When FeNbO$_{4}$ (#65) ((001)-plane biaxial strain: +2%) is calculated with DFT (PBE) (remark: not the ground state), the largest on-site spin moment is 3.924 μB.
When Mn$_{2}$Cu$_{3}$Ga (#194) is calculated with DFT (PBE), the largest on-site spin moment is 3.690 μB.